* platinum(IV) selenide, aluminum dopant on a platinum site in a sheet, 1 in 12: vdW-DF3-opt1 E_vac − EF 5.9 eV
* NbAu2 (P6/mmm), (11-20) surface, 4.6 Å film: HLE17 (remark: doubtful: the run may have ended in a false, metastable or unconverged electronic or spin state) E_vac − EF 5.5 eV
* (100) LaAu2Ag2 surface (I4/mmm, No. 139), 8.0 Å film: r2SCAN+SOC E_vac − EF 3.6 eV
* HfZrAg (I4mm), (110) surface, 4.5 Å film: HSE06 E_vac − EF 3.9 eV
* YRh2B2C, (100)-oriented film, about 8 Å thick, with Pd for the outermost Rh: PBEsol E_vac − EF 4.3 eV
* In2Ge (Fm-3m), (110) surface, 4.8 Å film: r2SCAN E_vac − EF 4.3 eV
* (101) Zr4GeSi surface (P4/mcc, No. 124), 8.3 Å film: r2SCAN+SOC E_vac − EF 3.3 eV
* (100) BaCu2GaS4 surface (I-42m, No. 121), 9.5 Å film: r2SCAN+D3(BJ)-ATM+SOC (remark: doubtful: the cell's symmetry or starting geometry may have kept it from a lower structure) E_vac − EF 5.4 eV
* (100) Ti2RuNiGe2 surface (Pmn21, No. 31), 5.7 Å film: HSE03 (remark: doubtful: the cells may differ in a second way, such as a distortion that only some of them made, so their differences needn't come from the stated change) E_vac − EF 4.5 eV
* (110) Ti3RhZn2 surface (P4mm, No. 99), 4.4 Å film: r2SCAN E_vac − EF 4.4 eV
* GeBiSbTe4, lead dopant on a bismuth site in a sheet, 1 in 4: LAK (remark: doubtful: the k-mesh, or the interpolation on it, may be too coarse) E_vac − EF 5.1 eV
* (10-10) La3NiSn surface (P63/mmc, No. 194), 19.2 Å film: HSE06 E_vac − EF 3.0 eV